First-principles data

Na on the Si site in beta-Si3N4 (charge -3) was studied in DFT-r2SCAN, where its smallest eigenvalue of the on-site force-constant matrix of Na equals 9.6 eV/Å², its Na self-force constant in the principal direction of intermediate stiffness equals 12.4 eV/Å² and its maximum principal value of the onsite force-constant tensor Φ_ii of the sodium atom equals 15.8 eV/Å².